DFT results

PBEsol on HSE06 geometries run on corundum (Al2O3), Ta_i defect, charge 0, spin 1/2, about C1 symmetry, nucleus: Ta with 6 O at 2.16 to 2.22 Å and 2 Al at 2.31 Å, part of the defect and with the most spin (remark: transition-metal guests' couplings missed their lab check; much of the isotropic part may be the PAW potential's error; the PAW potential made test molecules' isotropic parts too large; the orbital term is left out, and may be large; the isotropic part lacks core polarization) finished: A_iso(¹⁸¹Ta) = -172 MHz
PBEsol on HSE06 geometries run on diamond-cubic Ge [Fd-3m], Ta on Ge's site, at the measured lattice, charge -1, spin 1, about Td symmetry, nucleus: Ta with 4 Ge at 2.52 Å, part of the defect and with the most spin (remark: transition-metal guests' couplings missed their lab check; much of the isotropic part may be the PAW potential's error; the PAW potential made test molecules' isotropic parts too large; the orbital term is left out, and may be large; the isotropic part lacks core polarization) finished: A_iso(¹⁸¹Ta) = -33.7 MHz